Computed values

Task: estimate the PET-MAD-S 1.6 (machine-learned potential) result for B3 C2 Ga1 Rh4 Y2 (Amm2) (remark: doubtful: the cell and its end members may not have kept one structure).
Answer: energy of mixing ΔE_mix (reference states: YRh2B2C and YRh2Ga2C, both in space group I4/mmm) 53.56 meV per atom